| Crystal | Symmetry | Theory | Density of states within about 0.2 eV of the Fermi level [states/eV per atom] |
|---|---|---|---|
| ZrHfGe₂Sb₂ | No. 99 | BEEF-vdW | 0.362 |